| compound | space group | theory | ΔH_mix relative to Ge3Si3N8 (Pm) and Ge3Sn3N8 (Pm) [meV per atom] |
|---|---|---|---|
| Ge3SnSi2N8 | Pm | vdW-DF-C09 | 32.11 |